DFT results

We ran rev-vdW-DF2 on P-substituted Mo(110) (one host atom replaced in the top layer) and found that its z(P) − z(top atoms of clean surface) is -0.02 angstrom, its off-site displacement of P is 0.02 angstrom, its shortest P–Mo distance is 2.64 angstrom, its q_Bader(P) is -0.89 e and its maximum atomic displacement d_max in the host is 0.05 angstrom.